crystal, case, method, remark, thickness below which it is more stable than the wurtzite (P63mc) phase (at that phase's density) [nm]
free film of rock salt (Fm-3m) AlN, "in H2O at Δμ = -1.5 eV (reference: free H2O molecule at 0 K), bulk-plus-surface energy model only", LDA on r2SCAN+rVV10 geometries, the same calculation in r2SCAN+rVV10 missed its lab check; rough under about 2 nm, 0.51